Computed values

Calculations on the neutral point defect V_O (next to 2 Ta) in Ba3CoTa2O9 (P-3m1, trigonal) (vs. pure elements, 30 atoms/cell) with HSE06 (remark: doubtful: it includes the strain energy of another functional's geometry) yield a formation energy of 6.75 eV. Calculations on a neutral Te vacancy in Ag2HgSnTe4 (I-42m) (32-atom cell, from the pure elements) with HSE06 (remark: doubtful: it includes the strain energy of another functional's geometry) yield a formation energy of 1.07 eV. Calculations on the neutral point defect V_Se in Sb2S2Se (C2/m, monoclinic) (vs. pure elements, 30 atoms/cell) with rev-vdW-DF2 (remark: doubtful: it includes the strain energy of another functional's geometry) yield a formation energy of 1.55 eV. With PBEsol, we obtain for a neutral H interstitial in Pd3Al (P4/mbm) (32-atom cell, Al-rich) a formation energy of -0.48 eV. With HSE06, we obtain for the neutral point defect V_Si (next to 1 Co, 3 Ni, 3 Pt and 3 Si) in CoPtNiSi3 (R3m, rhombohedral) (vs. pure elements, 24 atoms/cell) (remark: doubtful: it includes the strain energy of another functional's geometry) a formation energy of 2.28 eV. Calculations on a neutral H interstitial in Ag5Al3 (Cm) (32-atom cell, Ag-rich) with PBEsol yield a formation energy of 0.77 eV. Calculations on the neutral point defect V_Pb (site 2 of 4) in Pb8S4Se3Te (P-1, triclinic) (vs. pure elements, 32 atoms/cell) with LDA (remark: doubtful: it includes the strain energy of another functional's geometry) yield a formation energy of 2.63 eV. Calculations on the neutral point defect V_Co (14-fold site) in Fe5Co6Si (Immm, orthorhombic) (vs. pure elements, 24 atoms/cell) with PBEsol yield a formation energy of 1.39 eV. Calculations on the neutral point defect V_Ca (next to 3 Ca, 1 La and 12 Zn) in Ca3LaZn8 (P3, trigonal) (vs. pure elements, 36 atoms/cell) with r2SCAN yield a formation energy of 1.18 eV. With LDA, we obtain for the neutral point defect Ag_Cu (next to 12 Cu) in Ag4Cu3 (R-3m, rhombohedral) (Ag-rich case, periodic cell with 28 atoms) (remark: doubtful: it includes the strain energy of another functional's geometry) a formation energy of -0.02 eV. With HSE06, we obtain for the neutral point defect V_Si (site 2 of 7) in SnGe2Si7 (P1, triclinic) (vs. pure elements, 30 atoms/cell) (remark: doubtful: it includes the strain energy of another functional's geometry) a formation energy of 2.66 eV. With HSE06, we obtain for a neutral Ni vacancy in Na4NiTeO6 (P-1) (48-atom cell, from the pure elements) (remark: doubtful: it includes the strain energy of another functional's geometry) a formation energy of 5.94 eV. Calculations on the neutral point defect As_Cu in K4Cu2AsSb (Amm2, orthorhombic) (vs. pure elements, 32 atoms/cell) with HSE06 (remark: doubtful: it includes the strain energy of another functional's geometry) yield a formation energy of 0.44 eV. With r2SCAN+SOC, we obtain for the neutral point defect Li_i in Li4Ba3Bi4 (C2/m, monoclinic) (vs. pure elements, 33 atoms/cell) (remark: doubtful: it includes the strain energy of another functional's geometry) a formation energy of 0.18 eV. With HSE06, we obtain for the neutral point defect V_Mn in Mn2Cr3AlSe8 (R-3m, rhombohedral) (vs. pure elements, 28 atoms/cell) (remark: doubtful: it includes the strain energy of another functional's geometry) a formation energy of 3.55 eV. With PBEsol, we obtain for the neutral point defect V_W in NbWO4 (I4_1md, tetragonal) (vs. pure elements, 36 atoms/cell) a formation energy of 1.04 eV. With LDA, we obtain for a neutral Cd-on-Zn antisite (site 3 of 3) in MgCdZn3O5 (Cm) (30-atom cell, from the pure elements) (remark: doubtful: it includes the strain energy of another functional's geometry) a formation energy of 0.91 eV. Calculations on a neutral Al-on-Pt antisite (next to 6 Al and 2 Cu) in Pt2CuAl3 (P-4m2) (24-atom cell, from the pure elements) with HSE06 (remark: doubtful: it includes the strain energy of another functional's geometry) yield a formation energy of 2.57 eV. Calculations on the neutral point defect V_N in Mn2RuC6N6 (P-31m, trigonal) (vs. pure elements, 30 atoms/cell) with r2SCAN (remark: doubtful) yield a formation energy of 4.52 eV. Calculations on the neutral point defect V_Al (next to 10 Al and 2 Ni) in NiAl3 (Pmmm, orthorhombic) (Ni-rich case, periodic cell with 32 atoms) with MACE-MPA-0 (machine-learned potential) (remark: doubtful: it relaxed to a cell whose proportions differ from the given one's by over 8%) yield a formation energy of -0.10 eV. With LDA, we obtain for the neutral point defect V_Ge (next to 2 Ge and 2 Sn) in SnGe3 (Cmcm, orthorhombic) (Ge-rich case, periodic cell with 32 atoms) (remark: doubtful: it includes the strain energy of another functional's geometry) a formation energy of 1.82 eV. Calculations on the neutral point defect V_Pd (6-fold site) in Sr3Pd8Au (C2/m, monoclinic) (vs. pure elements, 36 atoms/cell) with PBEsol yield a formation energy of 0.88 eV. Calculations on the neutral point defect Al_In in Li2InAlSe4 (I-42m, tetragonal) (vs. pure elements, 40 atoms/cell) with HSE06 (remark: doubtful: it includes the strain energy of another functional's geometry) yield a formation energy of -0.75 eV. Calculations on a neutral Al-on-As antisite (site 2 of 4) in Al7P3As4 (R3m) (56-atom cell, from the pure elements) with BEEF-vdW (remark: doubtful: it includes the strain energy of another functional's geometry) yield a formation energy of 3.43 eV.